Calculated properties

(10-10) Fe₂Co surface (P-3m1), d_slab = 6.9 Å by EAM (force field) → specific surface energy 1.9 J m-2
(100) wurtzite-derived beryllium silicon nitride surface, d_slab = 7.5 Å by HSE06 → specific surface energy 2.6 J m-2